Within PBE, the silver chromium disulfide(11-20) surface (R3m) (thickness t = 7.1 Å) is found to have an average distance from each atom to its closest neighbor of 2.342 Å, a slab thickness d between the centres of the outermost atoms of 5.536 Å and a smallest interatomic separation of 2.286 Å.
the AlB₂Re₂(110) surface (Cmmm) (thickness t = 11.7 Å) was studied in LDA, where its density of states N(E) averaged over approximately EF ± 0.2 eV equals 0.497 states/eV per atom.